Computed values

According to PBEsol, the band of the Si-N stretch of NH2 bonded to Si (mixed with the motion of the slab's own bonds; 3 modes per cell) at the reacting site after the step N-H* + MoF6 → N-MoF5* + HF on β-Si3N4(0001) with 6.0 NH2 and 6.0 NH per nm² (1.5 nm² cell) (remark: not checked against measurements; the product may have lower forms) has an out-of-plane IR intensity per cell of 24 km/mol. According to rev-vdW-DF2, the band of the antisymmetric deformation of SiH3 bonded to Si (2 modes per cell) at the reacting site after the step Si2H6(g) → Si2H5* + H* (at the two atoms of one dimer (bare Si and bare Ge)) on otherwise H-terminated Si(001)-2×1 (2.4 nm² cell) (remark: not checked against measurements; the product may have lower forms) has an out-of-plane IR intensity per cell of 34 km/mol. According to PBEsol, the band of the scissor of CH2 bonded to two C (mixed with the antisymmetric deformation of CH3 bonded to O; antisymmetric deformation of CH3 bonded to C; 2 modes per cell) at the reacting site after the step O-H* + Si(nPr)(OMe)3 → O-Si(nPr)(OMe)2* + MeOH on alpha-cristobalite SiO2 (101) surface carrying 4.9 × 10¹⁴ single silanols/cm² (1.6 nm² cell) (remark: not checked against measurements; the product may have lower forms) has an out-of-plane IR intensity per cell of 1.1 km/mol. At the r2SCAN+rVV10 level, the band of the O-H stretch of hydrogen-bonded OH bonded to two Al (the lower in wavenumber of 2 such; one mode per cell) at the reacting site after the step O-H* + Hf(MeCp)2Me(OMe) → O-Hf(MeCp)2(OMe)* + CH4 on hydroxylated α-Al2O3(0001), with 15.3 bridging OH per nm² (1.4 nm² cell) (remark: not checked against measurements; the product may have lower forms) shows an out-of-plane IR intensity per cell of 200 km/mol. At the PBEsol level, the band of the bend of OH bonded to two Hf (the lower in wavenumber of 2 such; one mode per cell) at the reacting site before the step Mo(CO)6 → Mo(CO)5* + CO on hydroxylated m-HfO2(-111) (2.3 terminal OH and 2.3 μ-OH per nm²) (1.3 nm² cell) (remark: not checked against measurements) shows an out-of-plane IR intensity per cell of 26 km/mol.